Relaxed structures from a DFT study of an O vacancy near the interface of SiO2 on the polar faces of GaN

They can include metastable forms and reference structures, such as a clean host or a free molecule. Learned potentials proposed many of the starting structures, and made any amorphous part.

A reaction's end (Ga79H8N75O72Si33, charge +2), relaxed in HSE06:
267
Lattice="11.4786 0 0 -0.4415 11.4701 0 0.483 -0.349 25.1699" pbc="T T T"
N 2.288 8.864 0.448
N 8.445 7.222 0.514
N 4.586 11.131 0.597
N 9.375 4.197 0.7
N 6.241 4.898 0.748
N 3.221 5.748 0.705
N 0.111 6.488 0.718
N 5.401 8.038 0.679
N 10.696 9.574 0.833
N 7.71 10.374 0.849
N 1.87 0.462 0.874
N 10.307 1.203 0.91
N 7.191 1.941 0.899
N 1.005 3.478 0.853
N 4.104 2.736 0.974
Ga 1.875 7.072 1.25
Ga 10.246 7.745 1.241
Ga 4.064 9.369 1.204
Ga 3.709 0.895 1.333
Ga 8.008 5.446 1.254
Ga 7.188 8.568 1.315
Ga 1.012 10.095 1.326
Ga 6.746 0.13 1.374
Ga 8.971 2.445 1.428
Ga 2.759 4.011 1.421
Ga 11.117 4.747 1.354
Ga 4.993 6.225 1.352
Ga 0.554 1.717 1.503
Ga 5.876 3.2 1.518
Ga 9.445 10.905 1.486
N 1.899 7.056 3.236
N 10.25 7.785 3.238
N 4.09 9.328 3.212
N 6.752 0.131 3.344
N 3.675 0.898 3.329
N 11.147 4.73 3.319
N 8.062 5.502 3.25
N 4.989 6.269 3.299
N 7.19 8.546 3.274
N 1.018 10.077 3.289
N 0.581 1.686 3.427
N 8.954 2.444 3.386
N 5.873 3.198 3.435
N 2.767 3.986 3.362
N 9.416 10.856 3.415
Ga 9.376 4.243 3.944
Ga 6.317 5.005 3.95
Ga 3.217 5.781 3.914
Ga 0.122 6.532 3.873
Ga 8.508 7.268 3.912
Ga 5.413 8.06 3.896
Ga 2.349 8.822 3.906
Ga 10.737 9.549 3.928
Ga 4.544 11.088 3.934
Ga 1.911 0.386 3.951
Ga 10.288 1.178 4.012
Ga 7.197 1.909 3.994
Ga 4.088 2.686 3.973
Ga 1.002 3.481 3.982
Ga 7.637 10.324 3.951
N 1.901 0.385 5.923
N 7.196 1.916 5.944
N 4.096 2.692 5.936
N 1.009 3.462 5.927
N 9.381 4.234 5.906
N 6.315 4.999 5.905
N 3.238 5.768 5.865
N 0.138 6.529 5.855
N 8.516 7.274 5.888
N 5.433 8.053 5.884
N 2.357 8.829 5.878
N 10.749 9.563 5.891
N 7.648 10.323 5.923
N 4.556 11.09 5.911
N 10.299 1.162 5.972
Ga 6.766 0.129 6.53
Ga 3.667 0.895 6.515
Ga 0.598 1.674 6.549
Ga 8.96 2.443 6.533
Ga 5.876 3.215 6.521
Ga 2.774 3.999 6.503
Ga 11.156 4.743 6.484
Ga 8.064 5.5 6.545
Ga 4.993 6.265 6.518
Ga 1.918 7.037 6.466
Ga 10.285 7.794 6.497
Ga 7.199 8.544 6.528
Ga 4.116 9.314 6.53
Ga 1.019 10.076 6.536
Ga 9.426 10.824 6.527
N 11.155 4.732 8.434
N 1.952 7.036 8.405
N 6.782 0.129 8.503
N 3.672 0.893 8.486
N 8.962 2.427 8.488
N 5.878 3.216 8.487
N 2.763 4.013 8.45
N 8.054 5.486 8.521
N 5.009 6.251 8.492
N 10.289 7.803 8.462
N 7.215 8.54 8.525
N 4.132 9.313 8.528
N 1.018 10.077 8.529
N 9.446 10.813 8.502
N 0.619 1.671 8.552
Ga 4.078 2.726 9.011
Ga 0.182 6.528 8.96
Ga 1.94 0.367 9.14
Ga 10.288 1.145 9.059
Ga 7.19 1.931 9.101
Ga 1.017 3.51 9.079
Ga 9.403 4.214 9.087
Ga 3.241 5.77 9.134
Ga 8.555 7.249 9.104
Ga 5.451 8.004 9.104
Ga 2.337 8.784 9.098
Ga 7.683 10.339 9.107
Ga 4.573 11.123 9.081
Ga 6.289 4.979 9.193
Ga 10.75 9.544 9.196
N 0.252 6.538 10.832
N 4.026 2.75 10.907
N 10.315 1.134 11.01
N 9.402 4.202 11.032
N 7.173 1.915 11.066
N 0.969 3.519 11.104
N 3.268 5.77 11.068
N 8.554 7.233 11.113
N 2.378 8.797 11.06
N 7.721 10.333 11.094
N 4.565 11.134 11.099
N 6.249 4.949 11.228
N 5.47 8.022 11.159
N 10.779 9.492 11.239
N 1.958 0.394 11.256
Ga 0.583 1.699 11.384
Ga 4.128 9.326 11.401
Ga 7.259 8.549 11.493
Ga 3.763 1.033 11.64
Ga 8.973 2.422 11.634
Ga 5.769 3.109 11.645
Ga 11.131 4.872 11.559
Ga 10.389 7.605 11.641
Ga 6.81 0.133 11.69
Ga 2.774 4.013 11.742
Ga 8.057 5.417 11.735
Ga 1.922 6.991 11.75
Ga 9.49 10.851 11.792
Ga 4.934 6.247 11.942
Ga 1.087 10.01 11.875
O 10.649 6.075 13.026
O 4.946 2.052 13.165
H 2.778 3.889 13.275
H 1.734 6.885 13.266
O 8.921 2.184 13.409
O 6.298 11.112 13.436
O 8.211 5.376 13.531
O 1.379 9.685 13.631
O 9.642 11.239 13.562
H 7.228 8.006 13.653
H 7.221 8.767 13.677
O 4.828 6.484 13.771
Si 9.633 5.622 14.23
Si 9.549 1.061 14.365
Si 4.976 2.464 14.733
O 6.109 3.598 14.886
Si 6.921 -0.009 14.955
O 10.193 4.327 14.989
O 3.121 8.071 14.966
Si 2.21 9.411 14.96
Si 3.958 6.683 15.128
O 3.274 10.673 15.077
O 9.596 6.882 15.249
O 10.694 1.74 15.285
O 2.937 5.412 15.294
O 8.321 0.587 15.357
O 3.572 2.817 15.406
O 5.554 1.038 15.496
O 1.04 3.519 15.685
Si 10.944 3.222 15.897
O 5.817 10.301 15.876
Si 2.552 3.994 15.966
O 7.397 5.805 16.016
Si 6.802 4.297 16.194
Si 4.389 11.027 16.15
O 1.345 9.452 16.294
O 4.812 6.792 16.541
Si 8.527 6.913 16.456
O 7.902 3.261 16.726
O 8.109 8.466 16.677
O 10.369 9.874 16.914
O 5.609 4.432 17.275
O 10.365 3.262 17.426
O 2.675 4.092 17.543
Si 0.367 9.59 17.551
Si 8.908 9.588 17.554
O 3.922 11.042 17.64
O 7.961 10.876 17.745
Si 5.281 5.92 17.863
O 9.143 6.425 17.859
Si 8.851 3.143 18.05
O 0.421 8.197 18.377
O 0.838 10.825 18.507
O 6.637 6.369 18.673
O 8.572 1.757 18.815
Si 2.738 4.882 18.942
O 4.077 5.806 18.923
Si 7.952 0.284 19.041
O 6.354 0.293 19.14
O 8.414 4.316 19.085
O 1.454 5.839 19.139
Si 8.172 5.922 19.068
O 9.268 9.136 19.061
Si 4.796 -0.079 19.192
O 3.989 1.275 19.481
Si 0.962 7.303 19.618
O 2.808 3.711 20.029
Si 1.12 -0.128 20.051
O 3.979 10.082 20.066
O 2.25 8.05 20.241
O 1.566 1.411 20.301
Si 3.012 2.167 20.423
Si 9.368 10.072 20.392
O 8.076 11.043 20.384
O 10.618 11.09 20.445
O 8.621 6.583 20.455
O 11.236 7.091 20.694
Si 2.806 9.382 20.967
O 1.603 10.458 21.03
Si 9.768 7.335 21.32
O 9.481 8.923 21.499
O 3.782 2.259 21.832
O 5.345 0.122 22.306
O 3.2 8.962 22.482
O 9.638 6.745 22.84
Si 4.773 1.512 22.853
O 5.706 8.984 23.39
O 4.946 4.553 23.462
O 11.057 4.592 23.538
O 1.118 7.637 23.523
O 9.777 2.236 23.62
O 5.976 2.28 23.621
O 8.357 4.421 23.641
O 2.335 5.046 23.555
O 6.956 6.584 23.654
Ga 5.587 10.729 23.741
O 7.774 -0.236 23.81
O 1.125 1.188 23.75
O 4.247 6.955 23.812
O 8.299 8.648 23.838
Si 2.268 8.698 23.804
O 9.895 10.664 23.835
Ga 0.766 5.886 23.924
Si 8.508 7.064 23.948
O 1.596 10.186 23.902
O 3.71 0.957 24.01
Si 9.786 3.775 24.043
Ga 6.595 4.037 23.965
Ga 10.852 0.902 24.102
Si 3.78 5.411 24.073
Si 5.72 7.587 24.076
Si 2.29 0.257 24.289
Si 8.431 10.181 24.25
H 7.648 1.559 25.045
H 1.494 3.066 25.001
H 11.132 9.352 24.988
H 4.697 2.411 25.132
